DFT results

At the r2SCAN+rVV10 with HSE06 band edges level, I-42d CuInS2(110) on Fm-3m K2SiF6(110) shows a valence band lineup (CuInS2 measured from K2SiF6) of 5.04 eV and a conduction band lineup (CuInS2 measured from K2SiF6) of -3.98 eV.